Rh3IrAl4 [P4/mmm, no. 123], at 5 GPa by HSE06 -> electronic DOS in a window of about ±0.2 eV centered on the Fermi energy 0.155 states/eV per atom
NbCu2 [Fd-3m, no. 227] by LDA -> electronic DOS in a window of about ±0.2 eV centered on the Fermi energy 1.474 states/eV per atom, highest spin magnetic moment among all atomic sites 0.000 Bohr magnetons
Ce2PtRh5B2 [I4/mmm] by r2SCAN -> electronic DOS in a window of about ±0.2 eV centered on the Fermi energy 2.172 states/eV per atom, spin polarization P close to the Fermi level 91.52 %, highest spin magnetic moment among all atomic sites 0.463 Bohr magnetons
Ti2CrAg [P4/mmm], on the lattice of Zr2CrAg by vdW-DF3-opt2 -> electronic DOS in a window of about ±0.2 eV centered on the Fermi energy 1.015 states/eV per atom
Pt2Mo-type VNi2, +3% shear strain between [010] and [100] by r2SCAN -> electronic DOS in a window of about ±0.2 eV centered on the Fermi energy 0.819 states/eV per atom, mean carrier speed at the Fermi energy 3.624 10⁵ m/s, strain-induced change in total energy 4.499 meV atom⁻¹, stress in shear 4.316 GPa
Ni2Cu2Al3 [I4mm, no. 107], +2.4% biaxial strain in the (001) plane by r2SCAN+rVV10 -> electronic DOS in a window of about ±0.2 eV centered on the Fermi energy 0.323 states/eV per atom, strain-induced change in total energy 5.674 meV atom⁻¹, ⟨σ_∥⟩ (tension positive) 3.603 GPa
Rh2MnIn [P4/mmm, no. 123] by LDA -> electronic DOS in a window of about ±0.2 eV centered on the Fermi energy 0.721 states/eV per atom, mean carrier speed at the Fermi energy 2.261 10⁵ m/s, spin polarization P close to the Fermi level 69.84 %, highest spin magnetic moment among all atomic sites 3.568 Bohr magnetons
Si5C2Sn3 [Cm], +2% uniaxial strain along [010], other dimensions held by PBEsol -> electronic DOS in a window of about ±0.2 eV centered on the Fermi energy 0.199 states/eV per atom
Zr6GaAl [P-6m2, no. 187] by r2SCAN -> electronic DOS in a window of about ±0.2 eV centered on the Fermi energy 0.795 states/eV per atom
MgZrSc5Sn [Amm2, no. 38] by r2SCAN+rVV10 -> electronic DOS in a window of about ±0.2 eV centered on the Fermi energy 1.529 states/eV per atom
Fe3GaAl2 [P4/mmm, no. 123] by WC (remark: doubtful) -> electronic DOS in a window of about ±0.2 eV centered on the Fermi energy 1.068 states/eV per atom, spin polarization P close to the Fermi level -74.18 %
CoZnAl2 [Cmcm, no. 63] by HSE03 -> electronic DOS in a window of about ±0.2 eV centered on the Fermi energy 0.157 states/eV per atom, spin polarization P close to the Fermi level 23.56 %, highest spin magnetic moment among all atomic sites 1.186 Bohr magnetons
SrCuMnGe2 [I-4m2], +1% uniaxial strain along [001] by PBEsol -> electronic DOS in a window of about ±0.2 eV centered on the Fermi energy 0.531 states/eV per atom, spin polarization P close to the Fermi level -3.84 %, highest spin magnetic moment among all atomic sites 3.178 Bohr magnetons, magneto-crystalline anisotropy energy per atom (positive values indicate an easy axis) -0.009 meV atom⁻¹, K_MCA (> 0 for an easy axis) -0.075 MJ/m³, μ_orb of the most magnetic element 0.013 Bohr magnetons
FeSi-type CrGe, +1.5% uniaxial strain along [111], other dimensions held by HSE06 -> electronic DOS in a window of about ±0.2 eV centered on the Fermi energy 0.239 states/eV per atom, spin polarization P close to the Fermi level -56.92 %, highest spin magnetic moment among all atomic sites 3.193 Bohr magnetons, strain-induced change in total energy 48.34 meV atom⁻¹, uniaxial stress (tension positive) -9.741 GPa
TaZrAl4 [F-43m], on the lattice of HfZrAl4 by MGGAC -> electronic DOS in a window of about ±0.2 eV centered on the Fermi energy 0.441 states/eV per atom
1T-TiS2, +3% shear strain between [1-100] and [11-20] by r2SCAN+D3(BJ) -> electronic DOS in a window of about ±0.2 eV centered on the Fermi energy 0.066 states/eV per atom, strain-induced change in total energy 3.384 meV atom⁻¹, stress in shear 1.883 GPa
Mg2CdGeS4 [Cm, no. 8], +3% biaxial strain in the (001) plane, other dimensions held by LDA -> electronic DOS in a window of about ±0.2 eV centered on the Fermi energy 0.025 states/eV per atom
PbSnZn2Te4 [C2/m, no. 12], on the lattice of CdSnZn2Te4 by PBEsol -> electronic DOS in a window of about ±0.2 eV centered on the Fermi energy 0.296 states/eV per atom
NbPtSTe3 [P3m1] by HISS -> electronic DOS in a window of about ±0.2 eV centered on the Fermi energy 0.521 states/eV per atom
CoPd3Ge2Si2 [P4mm, no. 99], on the lattice of PtPd3Ge2Si2 by r2SCAN (remark: doubtful: the average over energy may be far from the value at the Fermi level itself, and can even change the other way) -> electronic DOS in a window of about ±0.2 eV centered on the Fermi energy 0.232 states/eV per atom
Ba4Ga3Si [Pmm2] by LDA -> electronic DOS in a window of about ±0.2 eV centered on the Fermi energy 1.063 states/eV per atom
ZrNbCr2Ge2 [P4mm] by LDA+SOC -> electronic DOS in a window of about ±0.2 eV centered on the Fermi energy 1.250 states/eV per atom, highest spin magnetic moment among all atomic sites 0.259 Bohr magnetons, magnitude of the largest atomic orbital magnetic moment 0.002 Bohr magnetons
BaAuP [P-6m2, no. 187] by HLE17 -> electronic DOS in a window of about ±0.2 eV centered on the Fermi energy 0.027 states/eV per atom
ScAuIn [P-62m, no. 189] by r2SCAN -> electronic DOS in a window of about ±0.2 eV centered on the Fermi energy 0.261 states/eV per atom
MoMnCu6 [P-6m2, no. 187] by PBEsol (remark: not the ground state) -> electronic DOS in a window of about ±0.2 eV centered on the Fermi energy 0.685 states/eV per atom, spin polarization P close to the Fermi level -16.88 %, highest spin magnetic moment among all atomic sites 3.708 Bohr magnetons
W2RuCo5 [Amm2, no. 38], +3% uniaxial strain along [010], other dimensions held by LDA -> electronic DOS in a window of about ±0.2 eV centered on the Fermi energy 0.903 states/eV per atom, strain-induced change in total energy 17.31 meV atom⁻¹, uniaxial stress (tension positive) 15.14 GPa
TaSnS2Se2 [P-3m1, no. 164] by LDA+SOC -> electronic DOS in a window of about ±0.2 eV centered on the Fermi energy 0.404 states/eV per atom
Zr3S4Te2 [P3m1, no. 156] by MS0 -> electronic DOS in a window of about ±0.2 eV centered on the Fermi energy 0.223 states/eV per atom
Y2TaCo2 [Immm, no. 71], -3% biaxial strain in the (001) plane by SOGGA -> electronic DOS in a window of about ±0.2 eV centered on the Fermi energy 0.929 states/eV per atom, strain-induced change in total energy 26.36 meV atom⁻¹, ⟨σ_∥⟩ (tension positive) -7.906 GPa
TiTe2, two-dimensional structure by LDA -> electronic DOS in a window of about ±0.2 eV centered on the Fermi energy 0.506 states/eV per atom
IrGeTe4 [P2/m], on the lattice of IrSnTe4 by HSE06 -> electronic DOS in a window of about ±0.2 eV centered on the Fermi energy 0.334 states/eV per atom
TiMnFePt [F-43m], +0.75% biaxial strain in the (001) plane by rVV10 -> electronic DOS in a window of about ±0.2 eV centered on the Fermi energy 0.499 states/eV per atom, mean carrier speed at the Fermi energy 2.939 10⁵ m/s, spin polarization P close to the Fermi level 45.62 %, highest spin magnetic moment among all atomic sites 3.366 Bohr magnetons, magneto-crystalline anisotropy energy per atom (positive values indicate an easy axis) -0.012 meV atom⁻¹, K_MCA (> 0 for an easy axis) -0.131 MJ/m³